{"formula": "CaCrO3", "sg": "Pnma, #62", "xc": "a study of an altermagnet's splitting in HSE06 (with r²SCAN+U's k-mesh correction)", "remark": "from a coarse k-mesh", "mean AM spin splitting at the HSE06 level [eV]": 0.014}
{"formula": "orthorhombic YFeO3", "sg": "Pnma, #62", "xc": "HSE", "mean AM spin splitting at the HSE06 level [eV]": 0.019}
{"formula": "Mn2TiSe4", "sg": "Cmmm, #65", "xc": "a test of r²SCAN's magnetic order (no splitting calculated)", "remark": "not an altermagnet, but too close in energy to one to be ranked", "mean AM spin splitting at the HSE06 level [eV]": 0.000}
{"formula": "Y8MnFe3Sc3AlO24", "sg": "Cc, #9", "xc": "HSE", "mean AM spin splitting at the HSE06 level [eV]": 0.132}
{"formula": "double perovskite Sr2YbRuO6", "xc": "HSE", "mean AM spin splitting at the HSE06 level [eV]": 0.023}
{"formula": "Na2CuNiF6", "sg": "P21/c", "xc": "a study of an altermagnet's splitting in HSE06 (with r²SCAN's k-mesh correction)", "remark": "from a coarse k-mesh", "mean AM spin splitting at the HSE06 level [eV]": 0.027}
{"formula": "NiV2O5", "sg": "C2/c", "xc": "a test of r²SCAN+U's magnetic order (no splitting calculated)", "remark": "not an altermagnet", "mean AM spin splitting at the HSE06 level [eV]": 0.000}
{"formula": "CoRuO4", "sg": "I41md, #109", "xc": "a test of r²SCAN+U's magnetic order (no splitting calculated)", "remark": "not an altermagnet", "mean AM spin splitting at the HSE06 level [eV]": 0.000}
{"formula": "KCuFe2Se4·H2O", "sg": "P41", "xc": "a study of an altermagnet's splitting in HSE06 (with r²SCAN's k-mesh correction)", "remark": "from a coarse k-mesh", "mean AM spin splitting at the HSE06 level [eV]": 0.083}
{"formula": "Mg3Ti3O8", "sg": "C2/c, #15", "xc": "HSE", "mean AM spin splitting at the HSE06 level [eV]": 0.025}
{"formula": "Cu3Be2O5", "sg": "P42/mmc, #131", "xc": "HSE", "mean AM spin splitting at the HSE06 level [eV]": 0.333}
{"formula": "BiRuO4", "sg": "Pna21, #33", "xc": "HSE", "mean AM spin splitting at the HSE06 level [eV]": 0.034}
{"formula": "paramelaconite (Cu4O3)", "xc": "a test of r²SCAN's magnetic order (no splitting calculated)", "mean AM spin splitting at the HSE06 level [eV]": 0.000}
{"formula": "CuNi2O4", "sg": "C2/c, #15", "xc": "HSE", "mean AM spin splitting at the HSE06 level [eV]": 0.115}
{"formula": "CuBeO2", "sg": "P41212, #92", "xc": "a test of r²SCAN+U's magnetic order (no splitting calculated)", "remark": "not an altermagnet", "mean AM spin splitting at the HSE06 level [eV]": 0.000}
{"formula": "rutile-type MnF2", "xc": "a study of an altermagnet's splitting in HSE06 (with r²SCAN+U's k-mesh correction)", "remark": "from a coarse k-mesh", "mean AM spin splitting at the HSE06 level [eV]": 0.058}
{"formula": "fingerite (Cu11V6O26)", "xc": "a test of r²SCAN+U's magnetic order (no splitting calculated)", "remark": "not an altermagnet", "mean AM spin splitting at the HSE06 level [eV]": 0.000}
{"formula": "SrNdCrRuO6", "sg": "P21, #4", "xc": "HSE", "mean AM spin splitting at the HSE06 level [eV]": 0.024}
{"formula": "Ti2RuO6", "sg": "P21/c, #14", "xc": "HSE", "mean AM spin splitting at the HSE06 level [eV]": 0.082}
{"formula": "FeO", "sg": "I-4m2", "xc": "a test of r²SCAN+U's magnetic order (no splitting calculated)", "remark": "not an altermagnet", "mean AM spin splitting at the HSE06 level [eV]": 0.000}
{"formula": "SrCaScRuO6", "sg": "P21", "xc": "HSE", "mean AM spin splitting at the HSE06 level [eV]": 0.023}
{"formula": "Cs4AgCu(HF2)F7", "sg": "Pmmm, #47", "xc": "a test of r²SCAN+U+rVV10's magnetic order (no splitting calculated)", "remark": "not an altermagnet", "mean AM spin splitting at the HSE06 level [eV]": 0.000}
{"formula": "Cu3(SeO3)2F2", "sg": "C2/m", "xc": "a test of r²SCAN+U+rVV10's magnetic order (no splitting calculated)", "remark": "not an altermagnet", "mean AM spin splitting at the HSE06 level [eV]": 0.000}
{"formula": "GdCuO3", "sg": "R-3c, #167", "xc": "HSE", "mean AM spin splitting at the HSE06 level [eV]": 0.028}